Computed values

With r2SCAN meta-GGA, we obtain for carbon substituted for silicon at the Σ11 (113)[1-10] symmetrical tilt grain boundary in fluorite-structured NiSi2 (Si substitutional site, 0.5 Å off the boundary plane, 1 solute/0.72 nm²) (remark: not checked against measurements; the solute relaxes over 1 Å off that site) a segregation energy from a substitutional site in bulk NiSi2 (negative if bound) of -1.28 eV.
Calculations on Cl substituting for Ni at the coincidence interface of Si-terminated NiSi2(111) with Ti-terminated TiN(111) (one solute atom per 0.88 nm², matched at 7:12 surface cells, rotated by 10.9°, TiN strained by -2.8% and -2.8%) with GGA-PBEsol (remark: not checked against measurements; an idealized interface, with no sites tried inside the TiN; the solute relaxes over 1 Å off that site) yield a segregation energy from a substitutional site in bulk NiSi2 (negative if bound) (most stable site) of -2.90 eV.